Computed values

B$_{4}$PAsSb$_{2}$ (Pmm2, #25) by HSE (remark: without LO-TO splitting) → highest optical phonon frequency at Γ 727 cm-1